Computed values

Formula	Symmetry	Functional	Result
Li3Y2ScTe6 (lithium yttrium scandium telluride)	C2/m	r²SCAN+rVV10	V_zz(Y) -0.34 ×10²¹ V/m²; asymmetry parameter η of the Y EFG tensor 0.45; V_zz(Sc) -0.56 ×10²¹ V/m²; asymmetry parameter η of the Sc EFG tensor 0.31; absolute value of eQV_zz/h at the scandium nucleus 2.99 MHz; highest nuclear quadrupole resonance frequency of scandium 0.634 MHz
RbBiMnTe3 (rubidium bismuth manganese telluride)	P21/m	r²SCAN+rVV10	V_zz(Rb) -1.17 ×10²¹ V/m²; asymmetry parameter η of the Rb EFG tensor 0.33; absolute value of eQV_zz/h at the rubidium nucleus 3.78 MHz; highest nuclear quadrupole resonance frequency of rubidium 1.92 MHz; V_zz(Bi) -6.54 ×10²¹ V/m²; asymmetry parameter η of the Bi EFG tensor 0.21
La2NiZn3Ga4	P-4m2	r2SCAN	V_zz(La) 4.28 ×10²¹ V/m²; asymmetry parameter η of the La EFG tensor 0.66; absolute value of eQV_zz/h at the lanthanum nucleus 21.3 MHz; highest nuclear quadrupole resonance frequency of lanthanum 4.36 MHz; V_zz(Ni) -0.65 ×10²¹ V/m²; asymmetry parameter η of the Ni EFG tensor 0.00
SrCuScS3 (strontium copper scandium sulfide)	P21/m	r2SCAN	V_zz(Sr) 2.03 ×10²¹ V/m²; asymmetry parameter η of the Sr EFG tensor 0.65; absolute value of eQV_zz/h at the strontium nucleus 15.0 MHz; highest nuclear quadrupole resonance frequency of strontium 2.41 MHz; V_zz(Cu) 1.20 ×10²¹ V/m²; asymmetry parameter η of the Cu EFG tensor 0.61